PBE run on Cd₃MgZn₄S₅Se₃ (Cm, #8) finished: theoretical density = 4.424 g/cm³, average distance from each atom to its closest neighbor = 2.439 Å, lattice parameter along the a axis = 27.60 Å, lattice parameter b = 4.054 Å, cell length c = 7.071 Å, angle between the a and c axes of the conventional cell = 104.5 deg
LDA run on Hg₂SeTe (P3m1, #156), (112̄0)-oriented surface, film thickness 9.1 Å finished: valence band maximum below the vacuum level = 5.46 eV
LDA run on FeSn₂ (I4/mcm, #140), (101)-oriented surface, film thickness 4.1 Å (remark: not the ground state) finished: net magnetization = 0.71 Bohr magnetons per atom
PBE run on GeSi₂C₂Sn (P3m1, #156), neutral antisite Si on the Sn sublattice (site 2 of 2), supercell size: 36 atoms finished: electronic density of states near the Fermi level (within about 0.4 eV) = 0.132 states/eV per atom
PBE run on PtNiSn2 (Pnnm), (010) surface, 10.6 Å film finished: electronic density of states near the Fermi level (within about 0.2 eV) = 0.523 states/eV per atom
r2SCAN run on Nb₂VCN₂ (I4/mmm, #139), (001)-oriented surface, film thickness 6.7 Å (remark: doubtful) finished: γ_surf = 0.74 J/m^2
HSE06 run on LaScAl₂O₆ (Imm2, #44) finished: theoretical energy gap = 5.52 eV
PBE run on Ta₃Fe (Fm3̄m, #225) finished: net magnetization = 0.08 Bohr magnetons per atom